First-principles data

Within vdW-DF3-opt2, Pb substituting for Mg in CaMgP (I4/mmm) (1 in 10) (remark: doubtful: it includes the strain energy of another functional's geometry) is found to have a substitution energy E_sub of 1.33 eV.
Se substituting for Te in Pd7MgAs2Te2 (I4/mmm) (1-in-4 replacement) was studied in r2SCAN+SOC (remark: doubtful: it includes the strain energy of another functional's geometry), where its substitution energy E_sub equals 0.22 eV.
the Cu2Ti3O(001) surface (P4_132) (5.0 Å thick film) was studied in HSE, where its density of states within about 0.2 eV of the Fermi energy equals 0.448 states/eV per atom.
Within r2SCAN+SOC, a neutral Pt-on-Nb antisite in Nb2Pt9Au (P4/mmm) (24-atom cell, from the pure elements) (remark: doubtful: it includes the strain energy of another functional's geometry) is found to have a formation enthalpy of 3.24 eV.
Sn substituting for V in Sr3V2O8 (R-3m) (25% Sn) was studied in r²SCAN, where its total spin moment per cell equals 1 μ_B.
Within mBEEF, the NbTiSi(10-10) surface (P-62m) (17.6 Å thick film) is found to have an electron work function of 4.12 eV.
Within GGA-PBEsol, Ga3Au4MgCa2 (P-4m2) is found to have a density of states within about 0.4 eV of the Fermi energy of 0.444 states/eV per atom.
Within GGA-PBEsol, Ga2Co4Mn2C (I4/mmm) is found to have an a-axis lattice constant of 5.276 Å, a unit-cell parameter c of 6.930 Å, a calculated density of 8.558 g/cm³, a nearest-neighbor distance averaged over all atoms of 2.030 Å and a closest atom–atom distance of 1.872 Å.
Within HSE, Zr4PdPt3In8 (I4/mmm) (remark: doubtful: it includes the strain energy of another functional's geometry) is found to have an alloy formation enthalpy from the P4/mmm parent compounds ZrPdIn2 and ZrPtIn2 of -3.171 meV per atom.
W substituting for Mo in AlPd6Mo (P4/mmm) (1-in-4 replacement) was studied in HSE, where its density of states within about 0.4 eV of the Fermi energy equals 0.281 states/eV per atom, its near-EF spin polarization equals 44.17 %, its total spin moment per cell equals 5.712 μ_B and its max. atomic spin moment ms equals 1.684 μ_B.
Within HSE, ordered In0.8Ga0.2P (I-4) is found to have an E_f of -0.36 eV/atom.
Within GGA-PBEsol, Ga4In4P3As5 (Pm) is found to have a computed maximum gap around the Fermi energy of 0.218 eV and a computed energy of the lowest unoccupied state relative to the highest occupied state of 0.218 eV.
the FeMnB2(010) surface (Amm2) (5.8 Å thick film) was studied in PBEsol+DMFT, where its largest local d moment surviving at long times in the paramagnet equals 3.377 μ_B and its largest instantaneous d-electron local moment equals 3.569 μ_B.
Within r2SCAN+D3(BJ), Ta substituting for Zr in ZrBr2I2 (P-1) (1-in-6 replacement) is found to have a total spin moment per cell of 1 μ_B and a max. atomic spin moment ms of 0.635 μ_B.
Within r²SCAN, P substituting for Te in BeZn3Te4 (I-42m) (1 in 16) is found to have an a-axis lattice constant of 5.936 Å, a unit-cell parameter c of 11.95 Å, an average distance from the dopant site to its 4 nearest neighbors of 2.284 Å and a relative change in volume per atom of -2.399 %.
Within r2SCAN+D3(BJ)-ATM, the ScSH(11-20) surface (P-6m2) (3.5 Å thick film) is found to have an ionization potential of 6.37 eV.
TaNbSbO7F (Amm2) was studied in GGA-PBEsol, where its electron band mass equals 0.32 m_0.
A 2D form of TeAsI (P2_1/m) (1 ML) was studied in HISS+SOC, where its ionization potential equals 5.97 eV.
Within HSE, the Mo2BaF8(010) surface (Immm) (4.2 Å thick film) (remark: not the ground state) is found to have a total magnetic moment per atom of 0.55 μB/atom.
Within SCAN, S substituting for B in hexagonal VB2 (1-in-16 replacement) (remark: doubtful: it includes the strain energy of another functional's geometry) is found to have a substitution energy E_sub of 5.64 eV.
the ScYO4(010) surface (Cm) (5.3 Å thick film) was studied in r²SCAN, where its E_surf equals 1.47 J/m².
Within HSE, the BiPbFr(010) surface (Imm2) (7.2 Å thick film) is found to have an ionization potential of 3.51 eV.
A neutral Rh vacancy (5-fold site) in Rh2CaGe2 (P4/nmm) (30-site supercell) was studied in HISS, where its density of states within about 0.4 eV of the Fermi energy equals 0.310 states/eV per atom.
Within DFT-LDA, Ti15Te11Br (Cm) is found to have a density of states within about 0.4 eV of the Fermi energy of 0.880 states/eV per atom.